Computed values

2H-WSe2:P (P63/mmc, [P] = 6.7×10²⁰ cm⁻³, 2.08% of Se sites), bulk, neutral dopants in a periodic supercell, pristine r2SCAN+rVV10 lattice constants, 3m site symmetry
functional: r2SCAN+rVV10
remark: not checked against measurements
mean P nearest-neighbour bond length: 2.419 Å
deviation of the phosphorus position from the ideal site: 0.13 Å
mean nearest-neighbour distance at the substitution site in the pristine host: 2.533 Å

2H-MoS2:P (P63/mmc, [P] = 5.8×10²⁰ cm⁻³, 1.56% of S sites), bulk, neutral dopants in a periodic supercell, pristine r2SCAN+rVV10 lattice constants, 3m site symmetry
functional: r2SCAN+rVV10
remark: not checked against measurements
mean P nearest-neighbour bond length: 2.429 Å
deviation of the phosphorus position from the ideal site: 0.05 Å
mean nearest-neighbour distance at the substitution site in the pristine host: 2.405 Å